Computed values

We ran r²SCAN on fcc Ir [Fm-3m] and found that its lattice parameter a is 3.853 Å, its density is 22.31 g cm⁻³, its mean nearest-neighbour (NN) spacing is 2.725 Å and its shortest interatomic distance is 2.725 Å. Experimentally, it has a = 3.839 Å (fcc, synthetic) and a density of 22.4 g/cm³ (298 K, rounded value).

We ran r²SCAN on lithium calcium silicate [I-42m, tetragonal] and found that its lattice parameter a is 5.032 Å and its length of lattice vector c is 6.454 Å. Experimentally, it has a = 5.047, c = 6.486 Å (tetragonal I-42m).